DFT results

At the DD-r2SCAN + one-dimensional multiphonon theory with HSE06 coupling level, a Ge substitutional on Si next to the Si vacancy in 4H-carborundum (on the hexagonal site of Si and the hexagonal site of Si, net spin 2 μB at charge 0 and 3 μB at charge -1, in a metastable form at charge 0) (remark: the same atoms are lower as another defect; may be a broken-symmetry spin state; the pair isn't bound at some charges; other routes probably dominate; such values missed their lab check badly, and real capture can be far faster) shows a direct multiphonon capture cross-section at 300 K (hole capture at charge -1) of 9.3e-21 cm².
According to DD-r2SCAN + one-dimensional multiphonon theory with HSE06 coupling, substitutional B next to substitutional Pt in c-elemental silicon (net spin 1 μB at charge 0 and 0 μB at charge -1) (remark: from an extrapolated curve; other routes probably dominate; such values missed their lab check badly, and real capture can be far faster) has a direct multiphonon capture cross-section at 300 K (electron capture at charge 0) of 5.8e-19 cm².
According to r2SCAN + one-dimensional multiphonon theory with HSE06 coupling, a Ge substitutional on Ga next to the N self-interstitial in wurtzite gallium mononitride (net spin 2 μB at charge +2 and 1 μB at charge +1) (remark: the pair isn't bound at some charges; the carrier changes its orbital on the way; from an extrapolated curve; other routes probably dominate; such values missed their lab check badly, and real capture can be far faster) has a direct multiphonon capture cross-section at 300 K (electron capture at charge +2) of 2.1e-17 cm².
According to r2SCAN + one-dimensional multiphonon theory with HSE06 coupling, a Li substitutional on Ga next to the O vacancy in β-gallia (on the Ga site with 6 O neighbours at a mean 2.00 Å and the O site with 3 Ga neighbours at a mean 1.87 Å, net spin 1 μB at charge -1 and 0 μB at charge -2, in a metastable form at charge -1) (remark: one charge is never the lowest (negative U); the host also self-traps holes; from an extrapolated curve; other routes probably dominate; such values missed their lab check badly, and real capture can be far faster) has a direct multiphonon capture cross-section at 300 K (hole capture at charge -2) of 8.7e-15 cm².
At the HSE06 + one-dimensional multiphonon theory level, a Ti substitutional on Hf next to an interstitial N atom in monoclinic hafnium dioxide [P2₁/c, No. 14] (net spin 0 μB at charge -1 and 1 μB at charge -2, in a metastable form at charge -1) (remark: one charge is never the lowest (negative U); depends on where the coupling is taken; such values missed their lab check badly, and real capture can be far faster) shows a direct multiphonon capture cross-section at 300 K (electron capture at charge -1) of 1.7e-17 cm², a direct multiphonon capture cross-section at 150 K (electron capture at charge -1) of 2.6e-18 cm², a direct multiphonon capture cross-section at 450 K (electron capture at charge -1) of 5.2e-17 cm², a direct multiphonon capture coefficient at 300 K (electron capture at charge -1) of 1.6e-10 cm³/s and an activation energy of the capture cross-section near 300 K (electron capture at charge -1) of 0.07 eV.
At the DD-r2SCAN + one-dimensional multiphonon theory with HSE06 coupling level, Rh on Hf's site in HfZrO4 [Pc] (net spin 2 μB at charge +1 and 1 μB at charge 0) (remark: the host also self-traps holes; from an extrapolated curve; such values missed their lab check badly, and real capture can be far faster) shows a direct multiphonon capture cross-section at 300 K (hole capture at charge 0) of 4.2e-15 cm².